DFT results

Within DFT-HSE06, Mg5Zn2Se3Te4 (space group R3m) is found to have a heat of formation of -1.05 eV/atom.
Within DFT-r2SCAN, LiLu$_2$NbO$_6$ (space group P2$_1$/c) (-1.6% biaxial strain in the (010) plane) is found to have an electron effective mass m* of 1.24 m_e.
Within DFT (LDA), NaHS (space group Pmc2$_1$) is found to have an electron effective mass m* of 0.39 m_e.
Ta4Ru5Ag (space group C2/m) was studied in DFT-HSE06, where its electronic density of states near the Fermi level (within about 0.2 eV) equals 0.381 states/eV per atom.
Ba$_2$FeF$_6$ (space group I4/mmm) was studied in DFT-PBEsol, where its heat of formation equals -3.19 eV/atom.
Within DFT-HSE06, AlGaS2Te (space group Pmm2) (+3% shear strain between [100] and [001]) is found to have a mean nearest-neighbor separation of 2.343 Å, a minimum first-shell coordination distance d$_{min}$ of Al of 2.269 Å and a largest Al–ligand distance in the first coordination shell of 2.563 Å.
Within PET-OMat-S (machine-learned potential), W$_2$MnPtNi$_2$ (space group P4mm) (-0.8% biaxial strain in the (100) plane) is found to have a volume of 13.2 Å³ per atom.
ordered MoOI$_{0.5}$Cl$_{3.5}$ (space group P1) (+0.75% biaxial strain in the (100) plane) was studied in r2SCAN+rVV10, where its theoretical minimum direct band gap equals 0.780 eV.